Computed values

HSE06 run on Ga on Al's site near the interface of Al2O3 on GaN(0001), 4.8 Å into the amorphous Al2O3 from interface 1, the Ga face, (0001), of GaN against Al2O3, at a site bonded to 4 O (remark: one site in one model; one charge is only metastable; the glass itself may hold the carrier; this method missed its lab check) finished: transition level above valence band of GaN (0/-1) = 3.90 eV, transition level below conduction band of GaN (0/-1) = -0.69 eV, transition level above valence band of amorphous Al2O3 (0/-1) = 4.83 eV, transition level below conduction band of amorphous Al2O3 (0/-1) = 0.61 eV, transition level above valence band of GaN (0/-2) = 3.43 eV, transition level below conduction band of GaN (0/-2) = -0.22 eV